First-principles data

| compound | symmetry | case | method | remark | result |
|---|---|---|---|---|---|
| PbTaO4 | C2/c | - | PET-MAD, harmonic, on a structure that the potential relaxed and DFT didn't | - | lowest optical phonon at Γ (negative if imaginary) by a learned potential 45 cm⁻¹; highest phonon at Γ without the LO shift by a learned potential 878 cm⁻¹; lowest phonon among the waves that double the cell (negative if imaginary) by a learned potential 28 cm⁻¹; most imaginary phonon (negative, or 0 if there is none) by a learned potential 0 cm⁻¹; top of the phonon spectrum by a learned potential 890 cm⁻¹; mean phonon frequency by a learned potential 328 cm⁻¹ |
| tetragonal Th2AsP2 | P4/nmm, tetragonal | species: P, start: crystal | rev-vdW-DF2 | the crystal is unstable | mean energy to give off all its P as a solid 1.89 eV per P atom |
| In2HfBr6 | Fm-3m | - | r2SCAN+rVV10 | - | volume 31 Å³ per atom |
| rhombohedral Ti3N2 | R-3c, rhombohedral | - | DFT (r2SCAN) | - | density 5.12 g/cm³; cohesive energy 6.35 eV/atom; states at Fermi level 0.39 per eV per atom |
| orthorhombic LiCr2SbO6 | Pmn2_1, orthorhombic | - | DFT (r2SCAN) | - | volume 10 Å³ per atom |
| tetragonal Li3Ni4P4 | I4/mmm, tetragonal | - | DFT (r2SCAN) | - | calculated band gap 0.0 eV |
| hexagonal LiYbBi | P6_3mc, hexagonal | - | r2SCAN+rVV10 | - | volume 25 Å³ per atom |
| orthorhombic Sr5(BO3)3Cl | C222_1, orthorhombic | - | an optimally tuned hybrid (PBE-based, with a spin-orbit correction) | - | calculated excess of the least direct gap over the band gap, by the optimally tuned hybrid 0.12 eV |